Simulation summary

We ran MS-PBEl on the (100) face of BaAg3In (space group #107) (slab thickness = 10.0 Å) and found that its electron work function is 3.2 eV. We ran r2SCAN on CdRh4Zn2Ge (space group P4/mmm) and found that its DOS within ~0.4 eV of EF is 0.336 states/eV per atom.